crystal  symmetry  functional  V/N [Å^3/atom]
Ti6HfAl  P-6m2, hexagonal  MACE-MPA-0 (machine-learned potential)  18
Sr2CdO3  P-3m1  LDA  15